With VASP (PBEsol with hybrid band edges), we obtain for SiC (polytype 4H, dopant Al, dopant concentration 10^19.2/cm³, growth temp. 1800 °C, anion share 1) a log10 of the holes per cm³ of 16.81, an acceptor level of 0.354 eV, a log10 of the compensating charge per cm³ of 15.77 and a supersaturation of -0.429 eV. Calculations on Li-doped ZnTe (10^19 cm⁻³) grown at 700 °C with an anion share of 1 with VASP (PBEsol) yield a log10 of the holes per cm³ of 19.11, an acceptor level of 0.0447 eV, a log10 of the solubility per cm³ of 20.54 and a supersaturation of -0.468 eV. Calculations on Nb-doped WS2 (10^20.28 cm⁻³) grown at 900 °C with an anion share of 0 with HSE06 defect energies with mass action yield a log10 of the holes per cm³ of 19.57, a log10 of the compensating charge per cm³ of 12.07 and a supersaturation of 0.148 eV. Calculations on Tl-doped SnO (10^19.2 cm⁻³) grown at 650 °C with an anion share of 1 with our DFT code (r2SCAN) yield a log10 of the holes per cm³ of 19.44 and a log10 of the compensating charge per cm³ of 13.57. With our DFT code (r2SCAN), we obtain for ZnTe grown at 950 °C with anion share 0.5, incorporating 1% CdTe and 10^17.4 arsenic atoms per cm³ a log10 of the holes per cm³ of 18.45 and a supersaturation of -1.07 eV. With VASP (PBEsol with hybrid band edges), we obtain for beryllium-doped GaAs with a dopant concentration of 10^19.08 cm⁻³, annealed at 475 °C after growth at 800 °C, an anion share of 0.7 and a hydrogen partial pressure of 10^−1 bar a log10 of the holes per cm³ of 19.08, an acceptor level of 0.0202 eV, a log10 of the compensating charge per cm³ of 16.48 and a supersaturation of -0.496 eV. With VASP (PBEsol with hybrid band edges), we obtain for Na-doped SnS (10^19.05 cm⁻³) grown at 350 °C with an anion share of 1 a log10 of the holes per cm³ of 19.07, an acceptor level of 0.00140 eV and a supersaturation of -0.224 eV. With VASP (PBEsol with hybrid band edges), we obtain for 400 °C-annealed InAs with a GaAs content of 47% and zinc doping of 10^19.3 cm⁻³ (growth conditions: 600 °C, anion share 0.9, 10^−1 bar hydrogen) a log10 of the holes per cm³ of 19.29, an acceptor level of 0.0190 eV, a log10 of the compensating charge per cm³ of 17.67, a log10 of the solubility per cm³ of 19.50 and a supersaturation of -0.0651 eV.